Calculated properties

| Crystal | Symmetry | Case | Functional | Remark | Result |
|---|---|---|---|---|---|
| gaseous Ta(O)H(OiPr)2 | - | name: hydridodiisopropoxooxotantalum | ωB97M-V//ωB97X-D3(BJ) | - | O 2p contribution to the hole orbital after ionisation without geometry relaxation 69 %; C 2p contribution to the hole orbital after ionisation without geometry relaxation 20 %; H 1s contribution to the hole orbital after ionisation without geometry relaxation 8 %; √⟨r²⟩ of the orbital emptied upon vertical ionization 2.5 angstrom |
| NbAl3 (100) surface | I4/mmm, No. 139 | D022 structure, 15.3 Å slab, relaxed in the 1×1 cell, cut between atomic planes 1.92 Å apart, with Nb and Al outermost on both sides | r2SCAN meta-GGA | - | work function φ 4.36 eV |
| the gas-phase dissociative ionization e⁻ + CH3C≡CH → CH2C≡CH⁺ + H + 2 e⁻ | - | parent molecule: propyne | r2SCAN-D4//ωB97X-D3(BJ) | - | thermochemical threshold Eth(0 K) 12.40 eV |
| HCN(ads) → CH(ads) + N(ads) on CoSi2(110) with mixed Co/Si termination | - | - | optB88-vdW//rev-vdW-DF2 | the same calculation in rev-vdW-DF2 missed its lab check | activation barrier relative to the adsorbed reactant 0.92 eV; ETS − E(gas-phase reactant) -0.47 eV |
| Si-N bond breaking by aqueous NH4⁺/HF2⁻ etchant in the Si nitride model cluster Si(NH2)2F-NHSiH3 | - | 3 further explicit waters, etchant at 1 mol/L, its parts already together, associative path | ωB97M-V/SMD//B3LYP-D4 | this method missed its lab check | electronic energy of the third intermediate (an adduct) with respect to the isolated reactants -152.9 kJ/mol; electronic energy ΔE of transition state 4 (H transfer) with respect to the free reactants -96.7 kJ/mol; relative electronic energy of intermediate 4 (adduct, separated reactants = 0) -96.4 kJ/mol; electronic energy of the fifth transition state relative to the separated reactants (H transfer) -88.8 kJ/mol; fifth-intermediate (adduct) electronic energy referenced to the reactants at infinite separation -119.0 kJ/mol; electronic energy of the sixth transition state relative to the separated reactants (Si-N breaks) -83.4 kJ/mol |
| θ-TaN(0001), with a full layer of NH in the places of the next N | - | butanethiol adsorbed, 0.89 nm² cell, gas at 10 Pa | transition-state theory on rev-vdW-DF2//r2SCAN+rVV10 | not checked against measurements; a structure isn't fully relaxed; its electronic state is in doubt | log₁₀ of the equilibrium fractional surface coverage of the undissociated molecule at 250 °C, reactions excluded -8.7 |
| clean (100) surface of MgO | - | ligand transfer O* + SOCl2 → O-SOCl* + Cl*, which hands Cl to a top Mg atom (originally bonded to 5 O), 1.41 nm² cell | RPBE//r2SCAN+rVV10 | not checked against measurements; the ligand ends on another atom | energy change from the separated reactants to the product -0.09 eV |
| O vacancy in amorphous In–Ga–Zn–O with a cation ratio In:Ga:Zn of 2:3:1 | - | 174-atom sample no. 6 | HISS | a learned potential made the glass; not checked against measurements; the highest saddle's energy is only estimated; a lower path may be missing | macroscopic migration barrier, highest saddle on the easiest long-range path minus deepest-site energy, q = +2 1.73 eV |
| HCOO* → HCO* + O* on Ru(0001) | - | - | optB88-vdW//rev-vdW-DF2 | not checked against measurements | reaction energy with each species adsorbed separately -0.09 eV |
| the aqueous cleavage of the Ge-N bond of Ge(OH)3-NHGeH3 (a cluster model of germanium oxynitride) by HCl | - | 3 further explicit waters, etchant at 1 mol/L, its parts already together, associative path | LC-ωPBE-D3(BJ)/SMD//B3LYP-D4 | this method missed its lab check | Gibbs free energy barrier at 25 °C (largest rise from the reactants or any preceding minimum) 39.2 kJ/mol; base-10 logarithm of the per-bond Eyring rate in s⁻¹ at 25 °C and a pre-associated etchant concentration of 1 mol L⁻¹ 5.9 |
| diffusion of subsurface C toward the Si-terminated IrSi(011) surface | - | axes b < a < c, 1.3 C atoms/nm², from its most stable site 2.15 to 4.3 Å deep to that up to 2.15 Å deep | BEEF-vdW + harmonic transition-state theory on rescaled rev-vdW-DF2 geometries and vibrations | not checked against measurements; a whole plane shifted sideways, so it may depend on the slab's size | decadic logarithm of the 200 °C rate coefficient in s⁻¹ -2.2; decadic logarithm of the 300 °C rate coefficient in s⁻¹ 0.4; decadic logarithm of the 400 °C rate coefficient in s⁻¹ 2.3 |
| amorphous In-Ga-Zn oxide (In:Ga:Zn = 1:4:1) | - | Ga atom (bonded to 4 O; to 5 O without the defect; 2.37 Å from the defect) at an O vacancy holding two H (charge +2; as one H on metal and a hydroxyl; the missing O was bonded to 3 Ga; nearest metals Ga at 1.8 Å, Ga at 2.4 Å, Ga at 2.8 Å, Ga at 2.9 Å and Ga at 3.1 Å) | r2SCAN meta-GGA | not checked against measurements; a learned potential made the glass; without the cell's charged background, about 0.2 eV higher per unit of positive charge; with the core hole its sign may differ | initial-state contribution to the Ga 1s binding energy shift from the average over Ga atoms in the defect-free film 0.37 eV; initial-state Ga 1s core-level shift (CLS) from the same atom's binding energy in the pristine structure 0.33 eV |